formula	space group	functional	volume [Å³/atom]
CaO$_6$SrZr$_2$	R$\bar{3}$	B3LYP	14.6